C-type scandium oxide, N_{O}-Mg_{Sc} complex, charge +3, C1 symmetry, atom: the defect's Mg, with 5 O as neighbours by DFT-r2SCAN -> single-atom (Einstein) wavenumber (stiffest axis, with all other atoms held) 386 cm-1, single-atom (Einstein) wavenumber (middle axis, with all other atoms held) 372 cm-1, single-atom (Einstein) wavenumber (softest axis, with all other atoms held) 321 cm-1
A-type lanthanum oxide, Zn_{La} defect, charge -2, spin 1/2, about Cs symmetry, nucleus: La with 7 O at 2.38 to 2.82 Å, 3.73 Å from the atom with the most spin, mean of 3 alike by DD-PBE0 on HSE06 geometries (remark: this charge is never the stable one) -> net spin on the atom (in its Voronoi cell) 0.036 electrons
HfSiO4 (I41/amd), Pb on Hf's site by DFT-r2SCAN -> unpaired electrons (charge 0) 0.0, unpaired electrons (charge -1) 1, unpaired electrons (charge -2) 0.0, local moment on the Pb atom (charge -1, in its PAW sphere) 0.39 μB
amorphous indium gallium oxide with an atomic In:Ga ratio of 2:1, O atom (bonded to 2 In and 1 Ga; to 3 In and 1 Ga without the defect; 3.06 Å from the defect) at an O vacancy with one H 2.6 Å away (charge -1; as H on metal; the missing O was bonded to 2 In and 1 Ga; the metals nearest to the vacant site are In at 1.4 Å, In at 1.9 Å, Ga at 2.2 Å, In at 3.4 Å and In at 3.4 Å) by HSE06 on r²SCAN geometries (remark: such values missed their lab check; a learned potential made the glass; metals trap two of the electrons, and in HSE06 such forms are almost never as stable as charge +1; the sign means little, as η is near 1) -> quadrupole coupling C_Q of ¹⁷O 4.97 MHz
H2 adsorbed on Ru(10-15) precovered with 1.8 dmpd per nm², 1.69 nm² cell, dmpd: 2,4-dimethylpentadienyl by optB88-vdW//rev-vdW-DF2 (remark: the same calculation in rev-vdW-DF2 missed its lab check on clean surfaces; an adsorbed state may be short-lived; it may split as it lands; the clean surface's cell may differ in width) -> change in adsorption energy from the clean surface (positive if weaker) 0.07 eV
bare β-Si3N4(10-10), Cl atom (bonded to Si, and to Si of the surface) of intact adsorbed SiCl4, coverage 0.76 per nm² by r²SCAN ΔSCF on r²SCAN+rVV10 geometries (remark: not checked against measurements; at best metastable, as a reacted form is lower) -> core-level Cl 2p3/2 binding-energy shift (relative to Cl bonded to Si in gaseous SiCl4) 0.62 eV, initial-state part of the Cl 2p3/2 shift (relative to Cl bonded to Si in gaseous SiCl4) 2.15 eV, final-state (screening) part of the Cl 2p3/2 shift (relative to Cl bonded to Si in gaseous SiCl4) -1.53 eV
clean Si(100)-p(2×2) asymmetric-dimer surface after addition of 10.2 Cl/nm², one impact of a neutral 35 eV Ar atom, incident along the surface normal, on a trajectory passing 1.55 Å from the Cl atom 0.7 Å below the top and 1.81 Å from the Cl atom 1.9 Å below the top, substrate at 0 K by r²SCAN molecular dynamics (remark: one trajectory, not a mean) -> greatest depth of the Ar (below the host's highest atom, negative above it) 4.49 Å, closest approach of the projectile to any Cl atom 1.83 Å, closest approach of the projectile to any Si atom 1.88 Å, greatest recoil energy of any of the slab's Si atoms 2.11 eV, greatest recoil energy of any of the slab's Cl atoms 6.40 eV
periclase (magnesium oxide), Pd_{Mg} defect, charge -1, spin 1/2, about D4h symmetry, nucleus: O with 5 Mg at 1.92 to 2.08 Å and 1 Pd at 2.38 Å, 2.38 Å from the atom with the most spin, mean of 2 alike by r²SCAN on HSE06 geometries -> quadrupole coupling eQVzz/h of ¹⁷O 0.78 MHz, net spin on the atom (in its Voronoi cell) -0.009 electrons
transition state of the gas-phase silylation WH2Cp2 + Si2Cl6 → WH(SiCl3)Cp2 + SiHCl3, on the singlet potential energy surface by ωB97X-D3(BJ) -> Si-H distance (forming bond) 2.18 Å, Si-H Mayer bond order (forming bond) 0.20
amorphous indium zinc oxide with an atomic In:Zn ratio of 2:1, In atom (bonded to 6 O at 2.07 to 2.31 Å), sample 5, generated by quenching, no defect introduced by r²SCAN with semicore states (remark: such values missed their lab check, which had only other elements; a learned potential made the glass) -> quadrupole coupling C_Q of ¹¹⁵In -158 MHz
2×1-reconstructed clean Ge(001), reaction B2H6(g) → BH3* + BH3* (dissociative adsorption; the two halves go to neighbouring atoms of two dimers in one row) at whichever two nearby dimer atoms give the lowest path (bare Ge and bare Ge), lateral cell area of 2.56 nm² by transition-state theory on HSE06-D3(BJ)//r²SCAN+rVV10 (remark: r2SCAN+rVV10 missed its lab check on barriers) -> log10 of the rate of crossing the barrier in s⁻¹ (from the gas at 1 Torr, per free site, 300 °C) -1.1, log10 of the rate of crossing the barrier in s⁻¹ (from the gas at 1 Torr, per free site, 400 °C) -0.4, log10 of the rate of crossing the barrier in s⁻¹ (from the gas at 1 Torr, per free site, 500 °C) 0.0, log10 of the rate constant of crossing the barrier in s⁻¹ (from an intermediate, 300 °C) 4.4, log10 of the rate constant of crossing the barrier in s⁻¹ (from an intermediate, 400 °C) 5.9, log10 of the rate constant of crossing the barrier in s⁻¹ (from an intermediate, 500 °C) 6.9
Zn4 cluster adsorbed on monolayer MoS2, best structure from the search, no reaction with the substrate by rev-vdW-DF2 (remark: the same calculation in r2SCAN+rVV10 missed its lab check) -> binding energy per atom against isolated adatoms (positive if bound) 0.15 eV, energy to detach one atom as an isolated adatom 0.19 eV, energy per atom relative to the bulk metal 0.79 eV, binding energy per atom against free atoms (positive if bound) 0.31 eV, energy to split into adsorbed clusters of 2 and 2 atoms 0.40 eV
amorphous multicomponent oxide with In, Ga and Zn cations in a mole ratio of 1:3:6, Zn atom (neighbours O at 1.90 and 1.92 Å; H at 1.75 Å; nearest metal Zn at 2.69 Å; 1.54 Å from the defect) at an O vacancy holding one H (charge 0; as H on metal; the missing O was bonded to 1 Ga and 3 Zn; nearest metals Zn at 1.5 Å, Zn at 1.9 Å, Zn at 2.3 Å, Ga at 2.5 Å and In at 3.6 Å) by LAK on r²SCAN geometries (remark: a learned potential made the glass; it may ionize in a larger cell; this form is never the stable one in HSE06) -> net s spin on the atom (in its PAW sphere) 0.056 electrons, net p spin on the atom (in its PAW sphere) 0.063 electrons, net d spin on the atom (in its PAW sphere) 0.007 electrons
reaction Ir(CH2CHCHCH2)(Cp)* → Ir(CH2CHCCH2)(Cp)* + H* on Ir(111) precovered with 1.9 (Cp) per nm², lateral cell area: 1.61 nm² by harmonic transition-state theory on optB88-vdW//rev-vdW-DF2 (remark: the same calculation in rev-vdW-DF2 missed its lab check on clean surfaces' barriers; the layer has a lower arrangement that the search missed; any barrier to entering the layer is left out; may be too fast, as any rise to the separated fragments isn't counted) -> log10 of the reaction probability per collision from the gas (300 °C, if the layer doesn't block it) 0.0
hydroxylated m-HfO2(-111) slab with 2.3 singly coordinated and 2.3 bridge-bonded OH groups per nm² of surface, surface Hf atom (bonded to 6 O, and to N of the adsorbate; 1.8 Å below the adsorbate-free surface's top heavy atom) beside intact adsorbed SiH3(NEt2), coverage 0.76 × 10¹⁴ cm⁻² by r²SCAN ΔSCF on r²SCAN+rVV10 geometries (remark: its lab check passed, but had no case like this; less sure for a transition metal in a compound) -> core-level Hf 4f7/2 binding-energy shift (relative to the substrate's own line) 0.09 eV, initial-state part of the Hf 4f7/2 shift (relative to the substrate's own line) 0.08 eV, final-state (screening) part of the Hf 4f7/2 shift (relative to the substrate's own line) 0.01 eV
rhombohedral lanthanum aluminate (#167), H_{i}-Mg_{Al} complex, charge -2, C1 symmetry, local vibrational mode: the highest of 3 by PBEsol at r²SCAN's lattice (remark: may depend on the cell's size and k-points) -> harmonic wavenumber 1789 cm-1